DFT results

We ran DFT (r2SCAN) on hexagonal beryllium monoxide (space group P6₃mc) and found that its shear modulus is 167 GPa and its Young's modulus is 401 GPa. Experiment gives BeO (phase not stated) a Young's modulus of 345 GPa (substrate ceramic with traces of glass). Experiment gives BeO (wurtzite, P63mc) a shear modulus of 167 GPa. When orthorhombic Bi1 Cs1 Sn1 (space group Cmc2₁) is calculated with DFT (r2SCAN), the formation energy is -0.35 eV per atom. When the monoclinic Ca1 N2 O2 Y3 (001) surface (space group C2/m) is calculated with DFT (r2SCAN), the work function is 3.03 eV. We ran DFT (r2SCAN) on orthorhombic As1 Nb1 Zr1 (space group Pnma) and found that its volume is 18.3 Å³ per atom. When NaSm3SiS7 (space group P63) is calculated with hybrid DFT (HSE06) (remark: 4f levels left out), the calculated least direct gap is 3.07 eV. We ran DFT (r2SCAN) on orthorhombic Ni2 P1 Pd1 (space group Cmcm) and found that its volume is 11.8 Å³ per atom. We ran DFT (r2SCAN) on orthorhombic Al1 Mg2 N4 Ta1 (space group Pmn2₁) and found that its static dielectric constant is 9.1. When BiFeO3 (space group Pna21) is calculated with r2SCAN+U, at 0 K, by one route, the spontaneous polarisation is 141.4 μC/cm². As measured, BiFeO3 (perovskite, R3c) has a spontaneous polarisation of 100 μC/cm² (remanent polarisation). When tetragonal Cd2 Cs2 Sb4 Sn1 Zn1 (space group P4₂/mcm) (spin-restricted) is calculated with hybrid DFT (HSE06), the volume is 35.1 Å³ per atom. When trigonal Al2 C1 Ga1 (space group P3̄m1) is calculated with DFT (r2SCAN), the shear modulus is 59 GPa and the Young's modulus is 151 GPa. When orthorhombic Cu2 H3 Pd2 (space group Cmmm) is calculated with DFT (PBEsol), the bulk modulus is 178 GPa. When the hexagonal Al1 Ga1 Y1 (112̄8) surface (space group P6₃/mmc) is calculated with DFT (r2SCAN), the work function is 3.63 eV. When monoclinic strontium metaborate (space group C2) is calculated with DFT (r2SCAN), the density is 3.35 g/cm³ and the cohesive energy is 6.53 eV/atom. We ran DFT (PBEsol) on rhombohedral B2 C1 Nb1 V1 (space group R3m) and found that its bulk modulus is 302 GPa. When orthorhombic Al2 Ca4 Dy2 Ni1 O11 (space group Immm) is calculated with hybrid DFT (HSE06) (remark: 4f levels left out), the calculated band gap is 4.25 eV. We ran r2SCAN+rVV10 on the trigonal Cs1 O8 S2 Sb1 (101̄0) surface (space group P3̄) and found that its surface energy is 0.15 J/m².